Calculated properties

Q: What does PET-MAD-S 1.6 (machine-learned potential) give for Cu2GaBSeS3 in Cc, No. 9?
A: The cell volume per atom is 17.1 Å3/atom.

Q: What does PBEsol give for SrCa3Ge2S8 in C2?
A: The cell volume per atom is 25.1 Å3/atom.

Task: estimate the WC result for Al2TeSSe in Cc.
Answer: cell volume per atom 28.3 Å3/atom

Q: What does r2SCAN+rVV10 give for Y2PdAg in P4/mmm, No. 123?
A: The cell volume per atom is 22.3 Å3/atom.